DFT results

orthorhombic Sc₄As₃P (#65) by DFT-r2SCAN => real permittivity ε′ at 633 nm 8.4, absorptive part ε_2 of the complex permittivity for 633 nm light 14
monoclinic Sr₂PtRuO₆ (#12), 99Ru Mössbauer resonance by DFT-r2SCAN => Ru IS vs. Ru metal 0.03 mm/s, Ru Mössbauer quadrupole coupling constant e²qQ -1.21 mm/s, zz component of the Ru electric-field-gradient tensor in its principal axis system -15.6 ×10²¹ V/m², EFG asymmetry parameter η at the Ru site 0.14